Computed values

1. amorphous oxide of In and Zn in the atomic ratio 1:1, O atom (bonded to 2 In and 2 Zn at 2.02 to 2.20 Å) (the lower in coupling of 2 such), defect-free, quenched sample 1: HSE06 on r²SCAN geometries (remark: such values missed their lab check; a learned potential made the glass) ¹⁷O NMR quadrupolar coupling parameter C_Q -3.55 MHz
2. a-In–Ga–Zn–O with cation ratio In:Ga:Zn = 1:3:2, O atom (bonded to 1 In, 2 Ga and 1 Zn; to 2 Ga and 1 Zn without the defect; 2.44 Å from the defect) at an O vacancy (charge +2; the missing O was bonded to 1 In, 1 Ga and 1 Zn; nearest metals In at 2.2 Å, Ga at 2.5 Å, Zn at 2.7 Å, Zn at 3.0 Å and Ga at 3.8 Å): r²SCAN (remark: such values missed their lab check; a learned potential made the glass; includes a lasting rearrangement of the glass) ¹⁷O NMR quadrupolar coupling parameter C_Q -4.66 MHz, asymmetry η_Q of the quadrupole coupling tensor 0.07
3. low-density a-InGaZnO4 model with ρ = 5.53 g·cm⁻³, O atom (bonded to 1 In, 1 Ga and 2 Zn; 3.11 Å from the defect) at interstitial H (charge -1; as H on metal; nearest metals Zn at 1.6 Å, Zn at 1.7 Å, In at 2.3 Å, Ga at 3.3 Å and Zn at 3.5 Å): HSE06 on r²SCAN geometries (remark: such values missed their lab check; a learned potential made the glass; usually not the lowest form at this charge) ¹⁷O NMR quadrupolar coupling parameter C_Q 2.55 MHz
4. a-In–Ga–Zn–O with cation ratio In:Ga:Zn = 5:1:6, O atom (bonded to 1 In and 3 Zn; 3.68 Å from the defect) at interstitial H (charge -1; as a hydroxyl; nearest metals Zn at 2.4 Å, Zn at 2.5 Å, In at 2.6 Å, In at 2.6 Å and In at 3.1 Å): HSE06 on r²SCAN geometries (remark: such values missed their lab check; a learned potential made the glass; it may ionize in a larger cell; metals trap two of the electrons, and in HSE06 such forms are almost never as stable as charge +1; includes a lasting rearrangement of the glass) ¹⁷O NMR quadrupolar coupling parameter C_Q 2.69 MHz
5. a-In–Ga–Zn–O with cation ratio In:Ga:Zn = 2:1:1, O atom (bonded to 2 In and 1 Zn; 3.16 Å from the defect) at an O vacancy (charge 0; the missing O was bonded to 4 In; nearest metals In at 1.7 Å, In at 1.9 Å, In at 2.4 Å, In at 2.7 Å and In at 3.6 Å): r²SCAN (remark: such values missed their lab check; a learned potential made the glass) ¹⁷O NMR quadrupolar coupling parameter C_Q 5.10 MHz, asymmetry η_Q of the quadrupole coupling tensor 0.27
6. a-In–Ga–Zn–O with cation ratio In:Ga:Zn = 1:1:4, O atom (bonded to 2 Ga and 1 Zn; 2.72 Å from the defect) at interstitial H (charge -1; as a hydroxyl; nearest metals Zn at 2.4 Å, Zn at 2.5 Å, Ga at 2.5 Å, Ga at 2.8 Å and In at 3.2 Å): HSE06 on r²SCAN geometries (remark: such values missed their lab check; a learned potential made the glass; it may ionize in a larger cell; metals trap two of the electrons, and in HSE06 such forms are almost never as stable as charge +1; includes a lasting rearrangement of the glass) ¹⁷O NMR quadrupolar coupling parameter C_Q 5.83 MHz
7. amorphous oxide of Ga and Zn in the atomic ratio 1:5, O atom (bonded to 1 Ga and 3 Zn; 2.82 Å from the defect) at an O vacancy (charge 0; the missing O was bonded to 4 Zn; nearest metals Zn at 1.5 Å, Zn at 1.6 Å, Zn at 2.3 Å, Zn at 2.4 Å and Zn at 3.6 Å): HSE06 on r²SCAN geometries (remark: such values missed their lab check; a learned potential made the glass) ¹⁷O NMR quadrupolar coupling parameter C_Q -3.35 MHz
8. a-In–Ga–Zn–O with cation ratio In:Ga:Zn = 4:2:3, O atom (bonded to 3 In and 1 Ga; 3.76 Å from the defect) at an O vacancy holding one H (charge +1; as H on metal; the missing O was bonded to 2 In and 2 Zn; nearest metals Zn at 1.8 Å, Zn at 1.9 Å, In at 2.0 Å, In at 2.6 Å and In at 3.7 Å): HSE06 on r²SCAN geometries (remark: such values missed their lab check; a learned potential made the glass) ¹⁷O NMR quadrupolar coupling parameter C_Q 2.40 MHz